When CrV₂ZnN (chromium vanadium zinc nitride) in P4/mmm (with the lattice vectors of CrFe₂ZnN) is calculated with LDA, the magnetic moment per atom is 0.00 μB per atom. When Cr₈Al intermetallic in I4/mmm (uniaxially strained by -0.5% along [001]) is calculated with PBEsol, the DOS within ~0.2 eV of EF is 0.714 states/eV per atom, the elastic strain energy is 0.382 meV per atom and the stress along the uniaxial loading direction (positive for tension) is -2.131 GPa. When FeRh₄ZnCd₂ intermetallic in P4/mmm (with the lattice vectors of FeRh₄ZnIn₂) is calculated with PBEsol, the magnetic moment per atom is 0.54 μB per atom. When Sn₄PbZnSe₆ (tin lead zinc selenide) in C2/m is calculated with PBEsol, the formation energy from the elements is -0.43 eV/atom. We ran PBEsol+DMFT on Nb₂Cr₃N₅ (niobium chromium nitride) in P6̄m2 and found that its largest long-lived d-shell local moment in the paramagnetic state is 0.816 μB, its largest instantaneous d-electron local moment is 2.034 μB and its quasiparticle mass enhancement factor m*/mb is 1.572. When FeRu₃Al₁₂ intermetallic in Amm2 (under biaxial strain of -1.5% in the (001) plane) is calculated with PBEsol, the volume is 16.3 Å^3/atom. When Ag₂PbSSe₂ in Cmc2₁ is calculated with PBEsol, the volume is 26.8 Å^3/atom. When Mg2RuCu in P4/mmm is calculated with r2SCAN, the a-axis lattice constant is 4.164 angstrom, the c-axis lattice parameter is 3.423 angstrom, the ρ is 5.967 g/cm^3, the mean NN distance is 2.695 angstrom, the minimum distance from Ru to its nearest neighbors is 2.695 angstrom and the maximum distance from Ru to its first-shell neighbors is 2.944 angstrom.